Computed values

formula; space group; case; method; remark; result
La₂Si₂O₇ (amorphous); -; reaction Si-O + H2 → Si-H + H-O of one molecule with one Si-O bond, for one 1.63 Å Si–O bond chosen for a low-energy transition state, attacked Si bonded to 4 O, leaving O bonded to 1 Si and 2 La at 99° and 124° to that bond; r2SCAN+rVV10; "this method missed its lab check on reaction energies; a learned potential made the glass; other bonds change too; the search is unsure in glasses with a metal; includes a lasting rearrangement of the glass"; reaction energy ΔE referenced to the isolated molecule and the bare glass, negative if favorable 0.51 eV
AlSc; Pm-3m, cubic; Zr replacing Al, rich limits from the elemental reference phases or the onset of spontaneous vacancy formation, neglecting secondary compound phases; RPBE on r2SCAN geometries; not checked against measurements; "dissolution energy of Zr from bulk Zr (Sc-rich) -0.31 eV; dissolution energy of Zr from bulk Zr (Al-rich) 0.55 eV"
(0001) surface of β-Si₃N₄ terminated by NH₂ (6.0 nm⁻²) and NH (6.0 nm⁻²); -; etch step (*N)2(*NH)Si(CF3) + HF(g) + H2O(g) → (*N)2SiF(CF3) + *NH2 + H2O(g) (HF breaking the Si-N back bond (to *NH), with H2O as the proton's relay), supercell cross-section 1.50 nm²; rev-vdW-DF2//r2SCAN+rVV10; "r2SCAN+rVV10 missed its lab check on barriers; a lower path may exist; the path runs on past a lower adduct"; "transition state energy ETS referenced to the free reactants 0.91 eV; reverse activation energy from an intermediate 1.19 eV"
4H-carborundum; -; S replacing C paired with interstitial F, 4H polytype, charge 0, spin 1/2, on the hexagonal site of C, about Cs symmetry, nucleus: C with 4 Si at 1.84 to 1.88 Å, 1.84 Å from the atom with the most spin; DD-PBE0 on HSE06 geometries; "probably depends on the cell's size; a mean over unlike nuclei or directions"; "isotropic HFCC for ¹³C 46.8 MHz; anisotropic ¹³C HFC A_aniso (A∥ = A_iso + 2A_aniso) 0.60 MHz; spin density integrated over the atom's Voronoi cell 0.026 electrons"
diamond cubic Si; Fd-3m; Au on Si's site next to interstitial Fe, charge +1, spin 1, about Cs symmetry, nucleus: Fe with 9 Si at 2.42 to 2.86 Å and 1 Au at 2.59 Å, part of the defect and with the most spin; r2SCAN on HSE06 geometries; may be spin-contaminated; spin density integrated over the atom's Voronoi cell 2.519 electrons
monoclinic (P21/c) Hf0.5Zr0.5O2 with N on 3.12% of the anion sites and F on 3.12% of the anion sites; -; stress-free, one quasi-random Hf16Zr16O60N2F2 cell; DFT-LDA; not checked against measurements; "shortest pseudocubic lattice parameter 5.085 Å; intermediate pseudocubic lattice parameter 5.154 Å; longest edge of the pseudocubic cell 5.246 Å"
pre-reactive complex for the protonolysis reaction Ga(C₂H₅)₂(CH₃O) + CH₃OH → Ga(C₂H₅)(CH₃O)₂ + C₂H₆ in the gas phase; -; 2S+1 = 1; r2SCAN-D4//ωB97X-D3(BJ); not checked against measurements; ΔH(298 K) relative to separated reactants -61.1 kJ mol⁻¹
amorphous indium gallium zinc oxide with an atomic ratio of In:Ga:Zn = 1:1:4; -; "Zn atom (bonded to 4 O; 3.74 Å from the defect) at an O vacancy (charge 0; the missing O was bonded to 4 Zn; nearest metals Zn at 1.6 Å, Zn at 1.7 Å, Zn at 1.8 Å, Zn at 1.8 Å and Ga at 3.5 Å)"; LAK on r2SCAN geometries; "such values missed their lab check; a learned potential made the glass"; ⁶⁷Zn quadrupolar coupling constant C_Q -16.5 MHz
NbSi2; P6222; Rh migration by the vacancy mechanism, on Nb's site, paired with a vacancy of Nb; r²SCAN; "not checked against measurements; an upper bound; activation energies built on it missed their lab check"; "activation energy for migration in the [001] direction 4.92 eV; upper bound on the migration barrier for three-dimensional diffusion 5.11 eV; highest saddle-point energy for solute jumps, relative to the most stable solute–vacancy pair 4.09 eV"
ferroelectric orthorhombic hafnium(IV) oxide; -; Al replacing Hf paired with Al replacing Hf, charge -1, spin 1/2, about C1 symmetry, nucleus: Al with 5 O at 1.87 to 2.18 Å, part of the defect, 2.73 Å from the atom with the most spin; HSE; "this charge is never the stable one; the electron may be partly the host's own; the isotropic part lacks core polarization"; "principal ²⁷Al hyperfine coupling of smallest magnitude -3.52 MHz; ²⁷Al principal hyperfine constant Aii (middle in magnitude) -5.23 MHz; ²⁷Al principal hyperfine constant Aii (largest in magnitude) -5.35 MHz"
gaseous Zn2(S2CNEt2)4 in the saturated vapor over solid Zn2(S2CNEt2)4; -; molecular crystal, SG P21/c, 2 f.u./primitive cell; PBE0-D4//rev-vdW-DF2; "the same calculation in rev-vdW-DF2 missed its lab check on differences between like compounds; melting and decomposition are ignored; this method overstates metal-organics' vapor pressures, on average over tenfold"; mol. frac. at temp. where VP is 1 Torr 3.5e-05
amorphous ternary oxide containing indium and gallium in a mole ratio of 3 to 1; -; "In atom (with a share of the trapped electrons; neighbours O at 2.15, 2.24, 2.29 and 2.29 Å; nearest metal In at 2.88 Å; 2.81 Å from the defect) at interstitial H (charge -1; as a hydroxyl; nearest metals In at 2.5 Å, Ga at 2.7 Å, In at 2.8 Å, In at 2.8 Å and In at 3.1 Å)"; HSE06 ΔSCF on r2SCAN geometries; "not checked against measurements; a learned potential made the glass; metals trap two of the electrons, and in HSE06 such forms are almost never as stable as charge +1; without the cell's charged background, about 0.2 eV higher per unit of positive charge"; EB(In 3d) − ⟨EB(In 3d, defect-free film)⟩ -0.52 eV
α-cristobalite SiO₂ (101) with silanol number αOH = 4.9 nm⁻² (single silanols); -; "C atom (in C2H5Cl3W; bonded to 3 H and C) of the adsorbed product of the step O-WCl4* + BEt3 → O-WEtCl3* + BEt2Cl (earlier: WCl5 binds at O-H and loses Cl as HCl), surface coverage 0.61 nm⁻²"; HSE06 ΔSCF on r2SCAN+rVV10 geometries; "not checked against measurements; the product may have lower forms"; core-level C 1s binding-energy shift (relative to C bonded to 3 H and C in gaseous BEt3) -0.05 eV
ZnF₂ (110); -; ligand transfer F* + SOCl2 → Cl* + SOFCl, which hands Cl to a top Zn atom (originally bonded to 5 F), 1.65 nm^2 surface supercell; rev-vdW-DF2//r2SCAN+rVV10; not checked against measurements; "E_ads of the reactant prior to reaction (more negative = stronger binding) -0.89 eV; ΔE_rxn (separated reactants → separated products) -0.08 eV; reaction energy from the separated reactants to the adsorbed products, before desorption -0.29 eV; desorption energy of the gaseous reaction product 0.22 eV; energy change of reaction at infinite separation of reactants and products, using the lowest-energy form of the surface found -0.27 eV"
reaction of HF₂⁻ with SiF₃-SiH₂CH₃ in water breaking the Si-Si bond (cluster model of carbon-doped Si); -; 3 added explicit waters, c(etchant) = 1 mol/L, along the associative path; ωB97M-V/SMD//B3LYP-D4; this method missed its lab check; "Gibbs free energy of the first transition state (Si-F bond formation) relative to the separated reactants at 25 °C 13.3 kJ mol⁻¹; ΔG of the first intermediate (adduct) vs. separated reactants at 25 °C -13.2 kJ mol⁻¹; free energy of the second transition state (Si–F bond formation and hydrogen transfer) with respect to the isolated reactants at 25 °C 13.8 kJ mol⁻¹; ΔG of the second intermediate vs. separated reactants (adduct, 25 °C) 8.0 kJ mol⁻¹; Gibbs energy of the third transition state relative to the separated reactants (Si-Si breaks and 2 H transfers, 25 °C) 73.3 kJ/mol; relative free energy of the product complex (PC) at 25 °C, with the sum of the isolated reactants set to zero -155.1 kJ mol⁻¹"
orthorhombic (Pca2_1) Hf₀.₅Zr₀.₅O₂(001) ferroelectric capacitor with O-terminated RuO₂(100) electrodes at zero bias; -; 8 cation planes thick, ordered alloy, rutile RuO2 strained to fit the film, abrupt single-domain model, polarization counted from cubic fluorite, with 1/2 O removed for each outermost cation at its top interface, polarized away from the top interface; PBEsol on r2SCAN+rVV10 geometries; "not checked against measurements; an energy is sensitive to spin; the reference film became distorted at an interface; includes any change in the interface's reconstruction"; O extraction energy from the stoichiometric interface (μO from O₂ at 0 K, no correction applied) 2.30 eV per O removed
OH-covered a-InGaZnO₄ with 6.9 OH nm⁻²; -; "reaction O-SnBr3* + H2O → O-SnBr2(OH)* + HBr (co-reactant's ligand exchange; following O-H* + SnBr4 → O-SnBr3* + HBr; the grafted Sn is bonded to three O of the surface), periodic surface cell, 1.16 nm²"; r2SCAN+rVV10; "one patch of a glass that a learned potential made; other bonds change too"; zero-point vibrational energy (ZPVE) correction to the reaction energy between separated reactants and separated products -0.06 eV
BSG (Si₃₀B₈O₇₂, B:Si = 4:15); -; reaction Si-O + NH3 → Si-NH2 + H-O of one molecule with one Si-O bond, encounter complex before reaction at one typical 1.61 Å bond, first shell of attacked Si: 4 O, of departing O: 2 Si, angle at O 144°; r2SCAN+rVV10; the glass is a bond-switching model; "net Bader charge of the silicon atom under attack 3.28 e; atoms-in-molecules (AIM) net charge of the leaving oxygen -1.63 e; net atomic charge of the molecule's N from Bader analysis -1.17 e; Bader effective charge of the H atom that undergoes transfer 0.40 e"
aqueous cleavage of the Sn-O bond of Sn(CH3)(OH)2-OSn(OH)2CH3 (a cluster model of a tin-oxo resist) by two HF; -; 3 extra explicit H2O, [preassociated etchant] = 1 M, via initial coordination of the entering group to the metal; ωB97M-V/SMD//B3LYP-D4; "this method missed its lab check; the change with temperature is unreliable; the metal has fewer neighbors than in many solids, so may react far more easily than its film; the metal may hold too few waters; ωB97M-V's barriers on metals are below measured ones; forms with a further bridge, which can be much lower, were left out"; log10 of the Eyring rate constant per bond (s⁻¹) at 80 °C and 1 M preassociated etchant 7.4
amorphous ternary oxide containing indium and zinc in a mole ratio of 1 to 2; -; "Zn atom (bonded to 4 O; 3.77 Å from the defect) at an O vacancy (charge +2; the missing O was bonded to 3 Zn; nearest metals Zn at 2.1 Å, Zn at 2.2 Å, Zn at 2.8 Å, Zn at 2.8 Å and Zn at 3.2 Å)"; r²SCAN; "not checked against measurements; a learned potential made the glass; without the cell's charged background, about 0.2 eV higher per unit of positive charge; with the core hole its sign may differ"; "Zn 1s binding energy shift without final-state effects, relative to the Zn average in the defect-free film -0.13 eV; initial-state Zn 1s core-level shift (CLS) from the same atom's binding energy in the pristine structure -0.15 eV"
pair of In₂S₃ monolayers isostructural with α-In₂Se₃ and stacked as AbBcA (lower, fourfold side down) and BaCcB (upper, fourfold side up); -; in-plane lattice strained +2% along both axes, site letters run upward, cations lowercase and anions uppercase; r2SCAN+rVV10; not checked against measurements; "interlayer gap Δz between the interfacial atomic planes 2.936 Å; potential step ΔV (upper minus lower vacuum) -12.3 mV; interlayer shear mode (SM) frequency for rigid layers 16.4 cm⁻¹; layer-breathing phonon frequency with the layers treated as rigid 26.4 cm⁻¹; interlayer electrostatic potential difference (top minus bottom, averaged over each layer's atoms) -12.1 mV; areal density of electrons transferred from the bottom to the top layer -0.27 ×10¹² cm⁻²"
loss of one H atom from adsorbed CHCHCHCHCH to the Co/Si-terminated CoSi₂(110) surface, leaving CHCHCCHCH* and H*; -; -; harmonic transition-state theory on r2SCAN+rVV10//rev-vdW-DF2; the same calculation in rev-vdW-DF2 missed its lab check on barriers; "decadic logarithm of the forward rate coefficient in s⁻¹ at 200 °C 9.7; decadic logarithm of the forward rate coefficient in s⁻¹ at 300 °C 10.3; decadic logarithm of the forward rate coefficient in s⁻¹ at 400 °C 10.7; log10 of the site-normalized backward rate constant in s⁻¹ at unit coverages, 300 °C 1.3"
(V_O + F) complex near the interface of a HfO₂/SiO₂ stack on a Si(001) substrate; -; in amorphous SiO₂, 0.1 Å from interface 1, where the upper (001) face of Si meets SiO₂; HSE; "one site in one model; not checked against measurements"; "binding energy of F relative to a free F atom (positive if bound), charge state 0 before and after binding 3.69 eV; binding energy of F relative to a free F atom (positive if bound), charge state -1 before and after binding 5.97 eV; energy gained on binding a free fluorine atom when the Fermi level lies at the valence band maximum of silicon 4.64 eV; binding energy relative to an isolated F atom with the Fermi level at Si midgap (positive = bound) 4.08 eV; binding energy relative to an isolated F atom with the Fermi level at the Si conduction band minimum (positive = bound) 3.97 eV"
diamond (110) (H-terminated apart from the reacting site); -; reaction Cl* + H* → HCl(g) (recombinative desorption) at two bonded surface atoms (C-Cl and C-H), periodic surface cell, 1.07 nm²; transition-state theory on ωB97M-V//r2SCAN+rVV10; "r2SCAN+rVV10 missed its lab check on barriers; a higher saddle may lie on the way; the products lie above the transition state; the saddle may be that of another motion"; "log10(k/s⁻¹) at 700 °C 3.9; log10(k/s⁻¹) at 900 °C 6.2; log10(k/s⁻¹) at 1100 °C 7.7"
In at the fcc Ir Σ5 (310)[001] symmetric tilt GB; -; solute swapped for an Ir atom 0.6 Å from the plane of the boundary, one per 0.94 nm² of boundary area; r²SCAN; this method missed its lab check; energy change on moving the solute from a substitutional site in bulk Ir to the segregation site -0.51 eV
F-43m phase of BAs with Se-for-As substitution at 3.12% of the As positions (doping level 1.1×10²¹ cm⁻³); -; neutral dopants on a regular lattice, r2SCAN cell of the dopant-free crystal, SOC off; TASK on r2SCAN geometries; not checked against measurements; EF relative to the CB edge (undoped host, equal number of excess electrons, jellium countercharge) 0.313 eV
Al₃InAs₄; P-43m, cubic; K replacing In, alloy with an ordered atomic arrangement; HSE; -; "K–As nearest-neighbour bond length for charge +1 2.93 Å; magnitude of the K displacement from its lattice site for defect charge +1 0.70 Å; K–As nearest-neighbour bond length for charge 0 2.88 Å; magnitude of the K displacement from its lattice site for defect charge 0 0.71 Å; K–As nearest-neighbour bond length for charge -1 2.82 Å; magnitude of the K displacement from its lattice site for defect charge -1 0.56 Å"
hydroxylated rutile SnO2(110), with 4.7 terminal OH and 4.7 bridging OH per nm²; -; ordered monolayer of the silanetriol C4H12O3Si (O-H* + R-Si(OH)3 → O-Si(OH)2R* + H2O, R = butyl), 4.66 molecules per nm², 2 per cell; rev-vdW-DF2; "sensitive to the slab's thickness; the silanes aren't cross-linked; includes a rearrangement of the surface"; "tail gauche bond count 0 per cell; mean molecule–substrate bond count 1 per molecule; avg. bond length, adsorbate Si to substrate O 1.69 Å"
Cl-precovered Ru(0001) (5.9 Cl per nm²) with adsorbed NO; -; cell cross-section 1.02 nm^2; rev-vdW-DF2; -; "Bader charge on the adsorbate (net) -0.29 e; adsorption-induced work function change 0.14 eV; wavenumber of the stiffest harmonic adsorbate mode 1778 cm⁻¹"
F in a subsurface interstitial site below the Ni-terminated (100) face of Ni₂Si in the δ phase; -; axes b < a < c, 1.9 F atoms/nm², most stable site 2.15 to 4.3 Å deep; RPBE on rescaled rev-vdW-DF2 geometries; "the same calculation in rev-vdW-DF2 missed its lab check on pure metals; the clean slab may be magnetic; metastable, as a structure with a displaced host atom lies lower"; fluorine incorporation energy for μ_F = E(HF) − ½ E(H₂) (gas-phase references, negative if exothermic) 3.69 eV
boron monoarsenide (BAs); F-43m, cubic; tensile loading in the [211] direction, uniaxial stress state; r²SCAN; -; minimum eigenvalue of the acoustic tensor at 15% tensile strain 33.3 GPa
wurtzite beryllium monoxide; P6₃mc, hexagonal; P replacing Be, defect charge of +1; HSE; from a small supercell, whose images affect the defect strongly; "P–O distance to the 3 nearest O neighbors 1.65 Å; spring constant along the P–O axis for each of the 3 nearest O atoms 17.5 eV/Å²; interatomic distance r(P–O) to the 4th closest O atom 2.29 Å; k_stretch(P–O) for the 4th nearest O 1.6 eV/Å²"